DFT results

## low-density non-crystalline InGaZnO4 (mass density 4.75 g/cm³), O atom (bonded to 2 In and 1 Zn; 2.53 Å from the defect) at an O vacancy holding two H (charge 0; as two H on metals; the missing O was bonded to 2 In, 1 Ga and 1 Zn; nearest metals Zn at 2.0 Å, Ga at 2.4 Å, In at 2.5 Å, In at 2.5 Å and Ga at 3.3 Å)
LAK on r2SCAN geometries results
remark: such values missed their lab check; a learned potential made the glass
C_Q(¹⁷O): 5.22 MHz